Computed values

At the HSE06 level, rhombohedral SnPb4Se2Te3 (space group R3m, rhombohedral) ((0001) plane strained biaxially by -3%) (remark: doubtful: the gap is so narrow that the bands may be crossed or inverted) shows a theoretical band gap of 0.11 eV. According to PET-MAD-S 1.6 (machine-learned potential), tetragonal YLaMg (space group I4mm, tetragonal) (under +1.12% shear between [110] and [001]) (remark: without LO-TO splitting) has a highest zone-center phonon of 213 cm⁻¹.